Calculated properties

According to PET-MAD corrected by r2SCAN, Ti2Cu2Be15 intermetallic in R-3m has a ΔH_fus per unit cold-crystal volume of 4.10 kJ/cm³.
According to PET-MAD corrected by r2SCAN, Cu5Be3Zn2 intermetallic in P4/mmm has a ΔH_fus per unit cold-crystal volume of 1.95 kJ/cm³.
At the PET-MAD corrected by r2SCAN level, the zirconium aluminum antimonide Zr5AlSb3 in P6_3/mcm shows a ΔH_fus per unit cold-crystal volume of 2.13 kJ/cm³.
At the PET-MAD corrected by r2SCAN level, Mg2Ga intermetallic in P-62c shows a ΔH_fus per unit cold-crystal volume of 0.82 kJ/cm³.
According to PET-OMat corrected by r2SCAN, the scandium magnesium nickel antimonide ScMgNiSb2 in R3m has a ΔH_fus per unit cold-crystal volume of 1.68 kJ/cm³.